Computed values

r2SCAN run on K4Ni3O6 (C2/m) finished: net magnetization = 0.15 Bohr magnetons per atom
r²SCAN+rVV10 run on PaPS (P4/nmm) finished: E_form = -1.52 eV per atom
DFT (r²SCAN) run on CrVO3 (R-3), start: r²SCAN finished: Eg (r2SCAN starting point of G0W0) = 0.49 eV
RPBE run on Mn11SiO24 (P2), compare: mixture finished: DFT-RPBE band gap energy Eg = 0.80 eV
r2SCAN run on ScVRe (Imma) finished: net magnetization = 0.00 Bohr magnetons per atom
PBEsol run on AcNi2Sn2 (P21/m) finished: E_form = -0.56 eV per atom
r²SCAN+D4 run on P4N3Cl11 (P1) finished: net magnetization = 0.00 Bohr magnetons per atom
PBEsol+DMFT at 600 K with a fixed double counting run on Co3PtH (Pm-3m), double counting: fixed, kelvin: 600 finished: magnetic-ion contribution to the states at the poorer edge of the DMFT gap (0 if there is no gap or a wide band sets it) = 0.0 %, site-averaged persistent magnetic moment μ_Co in DMFT = 0.9 Bohr magnetons
r2SCAN run on LiGdSiS4 (I-4) finished: E_form = -1.49 eV per atom
HSE06 run on NaZnAl3As4 (P-43m) finished: calculated VBM–CBM gap = 1.98 eV
r2SCAN run on CsCrCoP2 (I-4m2) finished: E_form = -0.54 eV per atom
r2SCAN run on Co5Mo7N12 (R-3) finished: calculated VBM–CBM gap = 0.00 eV
HSE06 run on Ba3AlSiH5 (R3m) finished: calculated direct gap Eg^dir = 1.69 eV
r2SCAN run on SrGd6Pd3 (P6_3mc) finished: calculated density = 7.84 g cm⁻³, formation energy with respect to competing phases = 73 meV per atom, cohesive energy = 4.28 eV per atom, DOS at EF = 0.67 per eV per atom
r²SCAN+rVV10 run on K2Ge2TeO8 (C2/m) finished: net magnetization = 0.00 Bohr magnetons per atom
PBE run on AgCrSe2 (R3m) finished: calculated density = 6.15 g cm⁻³, formation energy with respect to competing phases = 22 meV per atom, cohesive energy = 3.33 eV per atom
r2SCAN run on Rb3LaCl6 (Fm-3m) finished: average volume per atom = 40.0 Å3/atom
HSE06 run on CuAlS2 (P3m1) finished: calculated direct gap Eg^dir = 2.80 eV, calculated density = 3.87 g cm⁻³, formation energy with respect to competing phases = 124 meV per atom; vs expt.: CuAlS2 (chalcopyrite, I-42d): band gap = 3.49 eV (300 K, direct, electroreflectance), density = 3.47 g/cm³
HSE06 run on VO (C2/m) finished: E_form = -2.46 eV per atom; vs expt.: VO (Fm-3m): formation enthalpy = -100 kcal/mol (298 K)
r²SCAN+U run on Ra2FePdO6 (R3m) finished: average volume per atom = 14.2 Å3/atom
PBE run on CsK2Cu3As2 (R-3m) finished: average volume per atom = 27.0 Å3/atom
HSE06 run on LaAlF6 (R-3m) finished: average volume per atom = 11.6 Å3/atom
r2SCAN run on B2 CuZn, (110) face finished: work function φ = 4.78 eV
r²SCAN+rVV10 run on GaAlTe3 (Pcca) finished: E_form = -0.42 eV per atom
r2SCAN run on LiCdBO3 (P-6) finished: shear modulus μ = 29.6 GPa, elastic modulus = 81 GPa
r2SCAN run on SrCaSn (Pnma) finished: E_form = -0.81 eV per atom
PBEsol run on CaCd2P2 (P-3m1) finished: E_form = -0.60 eV per atom
r2SCAN run on UIr3 (Pm-3m) (remark: the magnetic order is undecided) finished: net magnetization = 0.13 Bohr magnetons per atom
r²SCAN+rVV10 run on Cs5SeI3 (P4/mmm) finished: net magnetization = 0.00 Bohr magnetons per atom
PBE run on Mn2NiAl (P4/mmm) finished: largest site-resolved magnetic moment = 3.06 Bohr magnetons, magnetic polarization J = 0.00 T, abs((N_↑ − N_↓)/(N_↑ + N_↓)) at EF = 0.0 %, energy by which FM order is favored over the best competing order = -60 meV per magnetic atom
PBE run on Li2MgBr4 (Cmmm) finished: E_form = -1.53 eV per atom
r2SCAN run on Mn2Cl5 (C2/c) finished: calculated VBM–CBM gap = 0.34 eV